Calculated properties

intermetallic Ta3ZrW2 [P4/mmm] was studied in optB88-vdW, where its atomic volume equals 18.1 Å³/atom.

ordered In0.5Al0.5N [P3m1] ((11-20) in-plane biaxial strain of +0.5%) was studied in PBEsol+D3(BJ), where its computed minimum direct energy gap equals 0.979 eV. Experimentally, In0.5Al0.5N (alloy, wurtzite, P63mc) has an optical gap of 2.56 eV (film, sputtered on sapphire, degenerate n-type 10^20-10^21 cm-3, Burstein-Moss shifted).